SrCaHf2O6 (Imm2) / evGW0@r²SCAN / computed energy gap 6.3 eV
KBr2 (C2/m) / hybrid DFT (HSE06) / computed energy gap 3.4 eV
Ca2Ta2O7 (C2/m) / WC / computed energy gap 4.6 eV
monoclinic gallium monotelluride / HSE06+D3(BJ) / computed energy gap 1.7 eV [experiment: band gap 1.8 eV (0 K)]
Sn2As2Te5 (P-3m1), (0001)-plane biaxial strain: +2%, cell clamped out of plane / mTASK / computed energy gap 0.3 eV
HgMn3Te4 (P1), uniaxial [010] strain of -1.5% / HSE12s / computed energy gap 1.9 eV
Sr4O2SBr2 (C2/m) / rSCAN / computed energy gap 2.9 eV
LiRbO6 (C2/m) / hybrid DFT (HSE06) / computed energy gap 0.0 eV